HSE06 run on a Ga vacancy near the interface of HfO2 on GaN(0001), 6.1 Å into the GaN from interface 1, the Ga face, (0001), of GaN against HfO2, at a site bonded to 4 N (remark: one site in one model; a metastable level; this method missed its lab check) finished: position of the vertical -1 → -2 level above the top of the valence band of GaN = 2.36 eV, reorganisation energy released in charge state -2 after vertical charge transition from -1 = 0.62 eV, position of the vertical -2 → -1 level above the top of the valence band of GaN = 1.14 eV, reorganisation energy released in charge state -1 after vertical charge transition from -2 = 0.59 eV, configuration coordinate displacement ΔQ for the -1/-2 transition = 2.0 amu^½ Å